First-principles data

Al-site Si (SiAl) in ordered In0.5Al0.5As in R3m was studied in hybrid DFT (HSE06), where its charge-state transition level (+1/0) referenced to the VBM equals 1.38 eV and its charge-state transition level (+1/0) under the CBM equals 0.00 eV.

Within DFT (r2SCAN), the (100) Ba2 Lu1 O6 Sb1 surface in Fm-3m (top layer LuSbO4, then O, from the bulk band edges) is found to have a CBM depth below vacuum of 1.44 eV.

Within DFT (r2SCAN), the (31-1) surface of Hf3Sn2S8 in C2/m (ending in S over S and Hf, from the bulk band edges) is found to have an IP of 5.60 eV.

V on Sc's site in scheelite-type ScVO4 in I41/a was studied in hybrid DFT (HSE06) (remark: further charges may be stable), where its charge-state transition level (+2/+1) referenced to the VBM equals 0.93 eV, its charge-state transition level (+2/+1) under the CBM equals 3.04 eV, its charge-state transition level (+1/0) referenced to the VBM equals 1.77 eV, its charge-state transition level (+1/0) under the CBM equals 2.20 eV, its charge-state transition level (0/-1) referenced to the VBM equals 3.52 eV and its charge-state transition level (0/-1) under the CBM equals 0.46 eV.

The (001) surface of NbRh in Pmma (ending in Nb over 2 Rh) was studied in DFT (r2SCAN), where its surface energy σ equals 2.40 J m-2.

O-site N (NO) in Bi10 O24 Se3 in C2 (4c site (0.17, 0.74, 0.97)) was studied in hybrid DFT (HSE06), where its charge-state transition level (+1/0) referenced to the VBM equals 1.03 eV, its charge-state transition level (+1/0) under the CBM equals 2.88 eV, its charge-state transition level (0/-1) referenced to the VBM equals 1.14 eV and its charge-state transition level (0/-1) under the CBM equals 2.77 eV.

Te on Al's site in CuAlTe2 in I-42d was studied in r2SCAN+rVV10 with HSE06 band edges, where its charge-state transition level (+1/0) referenced to the VBM equals 0.54 eV, its charge-state transition level (+1/0) under the CBM equals 1.73 eV, its charge-state transition level (0/-1) referenced to the VBM equals 1.00 eV, its charge-state transition level (0/-1) under the CBM equals 1.26 eV, its charge-state transition level (-1/-2) referenced to the VBM equals 1.48 eV and its charge-state transition level (-1/-2) under the CBM equals 0.79 eV.

N-site C (CN) in Ga1 Mg2 N4 Sb1 in Pmn21 (Wyckoff position 4b at (0.25, 0.18, 0.61)) was studied in r2SCAN with HSE06 band edges, where its PL band width W(300 K) for hole capture by the -1 state equals 0.44 eV.